DFT results

At the r2SCAN level, hexagonal wurtzite AlN with 4.17% anion-site As doping (stress-free, Al48N46As2 cell, single domain) (remark: not checked against measurements) shows a stiffness matrix element C11 of 382 GPa, a stiffness matrix element C12 of 134 GPa, a stiffness matrix element C13 of 97 GPa, a stiffness matrix element C33 of 375 GPa and a stiffness matrix element C44 of 115 GPa.
At the TASK level, an O vacancy near the interface of amorphous SiO2 on amorphous InGaZnO4 (4.1 Å into the amorphous SiO2 from interface 1, at a site bonded to 2 Si) (remark: one site in one model; not converged with the cell's size; the same calculation in HSE06 missed its lab check) shows a spacing of the (q/q−1) and (q+1/q) charge transition levels, U_eff = ε(q/q−1) − ε(q+1/q), at q = +1 of -0.66 eV.